First-principles data

formula & case & theory & remark & result \\
\hline
single oxygen vacancy co-decorated with H and F near the amorphous HfO₂/amorphous In₃GaZn₂O₈ heterointerface & 0.5 angstroms inside the In₃GaZn₂O₈ (amorphous) from interface 1 & r2SCAN & one site in one model; shallow levels aren't counted & charge state stable throughout the band gap of amorphous In₃GaZn₂O₈ 2 e \\
the gas-phase dissociative ionization e⁻ + MnH(CO)2 → Mn(CO)2 + H⁺ + 2 e⁻ & - & ωB97M-V//ωB97X-D3(BJ) & not checked against measurements; a ground state's spin is unsure & reaction threshold energy from thermochemistry at 0 K 16.19 eV \\
Gd-substituted polar orthorhombic ZrO₂ with Gd on 6.25% of cation sites and 1.56% of the O sites vacant to compensate it & ε_xx = ε_yy = -1% referred to the polar phase's (001) plane, this phase's own lowest-energy orientation, one SQS realization, Zr₃₀Gd₂O₆₃ & r2SCAN & not checked against measurements; 4f levels left out & calculated E_gap (counting any defect levels) 4.02 eV \\
c-BN & La substitutional on B (LaB), with 1 × 10²⁰ cm⁻³ of charge-neutral defects & r2SCAN + T-matrix and Boltzmann transport & this method missed its lab check & drop in κ_lat at room temperature 70 %; added lattice thermal resistivity Δ(1/κ_L) at room temperature 2.9 m K/kW \\
α-cristobalite SiO2(101) with 4.9 single silanols per nm² & band of the bend of OH bonded to Si (mixed with the motion of the slab's own bonds; Si-O stretch of OH bonded to Si; 2 modes per cell) at the reacting site before the step O-H* + Hf(NEtMe)4 → O-Hf(NEtMe)3* + HNEtMe, 1.6 nm² cell & r2SCAN+rVV10 & not checked against measurements & integrated IR absorption intensity per cell, polarised along the surface normal 2.3 km/mol \\
Sb-substituted polar orthorhombic Hf₀.₅Zr₀.₅O₂ with Sb on 6.25% of cation sites and 1.56% of the O sites vacant to compensate it & stress-free, Hf₁₅Zr₁₅Sb₂O₆₃ SQS supercell, one configuration & r2SCAN+rVV10 & - & volumetric mass density 8.125 g/cc; effective polar vibrational mode frequency 300 cm⁻¹ \\
bare Cu(111) & reaction C2H3O2* + H2 → AcOH + H* at a full inhibitor layer of acetic acid (bound by AcOH → C2H3O2* + ½ H2; 6.7 per nm²), 1.48 nm² cell, gas at 10 Pa & transition-state theory on optB88-vdW//r2SCAN+rVV10 & r2SCAN+rVV10 missed its lab check on layers' densities and losses; a higher saddle may lie on the way; other bonds change too & log10 of the net rate per site in s⁻¹ at 150 °C, ignoring competing reactions -7.1; log10 of the net rate per site in s⁻¹ at 250 °C, ignoring competing reactions -5.2; log10 of the net rate per site in s⁻¹ at 350 °C, ignoring competing reactions -4.0; log10 of the net rate per site in s⁻¹ at 450 °C, ignoring competing reactions -3.1 \\
CF on O-precovered Ru(0001) (quarter monolayer, hcp hollows, 2×2 periodicity) & molecular adsorbate, areal density 0.99 nm⁻² & r2SCAN+rVV10 & not checked against measurements; at best metastable, as a reacted form is lower in r2SCAN+rVV10 & adsorption energy E_ads (negative = exothermic) -4.97 eV \\
an isolated pair of neutral Sr and Rh atoms & lowest electronic state found, spin-unrestricted & scalar-relativistic r2SCAN & - & number of spin-up minus spin-down electrons with the atoms 0.3 Å apart 1; number of spin-up minus spin-down electrons with the atoms 0.35 Å apart 1; number of spin-up minus spin-down electrons with the atoms 0.45 Å apart 3; number of spin-up minus spin-down electrons with the atoms 0.5 Å apart 1; number of spin-up minus spin-down electrons with the atoms 0.6 Å apart 1; number of spin-up minus spin-down electrons with the atoms 0.7 Å apart 1 \\
adsorbed SiI₂OC(CH₃)(CHC(CH₃)(O)) on CoSi(100) with Co/Si termination & - & rev-vdW-DF2 & an adsorbate has partly split; some starts fell apart, so it may be short-lived & maximum C-O bond length within the adsorbate 1.40 angstrom; d(O–Si) in the adsorbate 1.71 angstrom; maximum Si-I bond length within the adsorbate 2.96 angstrom \\
Al₂O₃ film on the In-terminated InP(001) substrate & O atom (bonded to 3 Al at 1.76 to 1.93 Å; 5.7 Å into the amorphous Al2O3 from the interface) in a stack & HSE06 & one small model of the interface & q_IAO(O) in the ground state -0.88 e \\
a-WO₃ with 4.1 OH/nm² (W native oxide model) & reaction O-H* + MoO2Cl2 → O-MoO2Cl* + HCl at a full inhibitor layer of acetic acid (bound by AcOH + OH* → C2H3O2* + H2O; 3.4 per nm²), less one molecule per cell,, 1.46 nm² periodic slab model & HSE06-D3(BJ)//r2SCAN+rVV10 & not checked against measurements; a structure isn't fully relaxed; one patch of a glass that a learned potential made & energy of the separated products relative to the separated reactants -0.03 eV \\